Computed values

When hexagonal CaCu₅ (#191) is calculated with LDA, the DOS near EF (about ±0.2 eV) is 0.431 states/eV per atom.
When tetragonal Pb₂ZrTaO₆ (#123) is calculated with AM05, the DOS near EF (about ±0.2 eV) is 0.378 states/eV per atom.
We ran optB88-vdW on rhombohedral MoReS₄ (#160) (pressurized to 1.5 GPa) and found that its DOS near EF (about ±0.2 eV) is 0.706 states/eV per atom.
When Pd (Fm-3m) (+2% biaxial strain in the (001) plane, other dimensions held) is calculated with revPBE+SOC, the DOS near EF (about ±0.2 eV) is 2.129 states/eV per atom and the Fermi-surface average of vF is 2.775 10⁵ m/s.
We ran PBE on hexagonal HfC (#194) and found that its DOS near EF (about ±0.2 eV) is 0.090 states/eV per atom.
When cubic YSb (#225) (at the lattice parameters of ScSb) is calculated with AM05, the DOS near EF (about ±0.2 eV) is 0.156 states/eV per atom and the Fermi-surface average of vF is 8.376 10⁵ m/s.
We ran PBEsol on orthorhombic Si₉C (#44) and found that its DOS near EF (about ±0.2 eV) is 0.040 states/eV per atom.
When B27-TiB ([100]–[001] shear strain: +2.25%) is calculated with PBE, the DOS near EF (about ±0.2 eV) is 0.511 states/eV per atom, the E(ε) − E(0) is 3.031 meV/atom and the shearing stress is 4.038 GPa.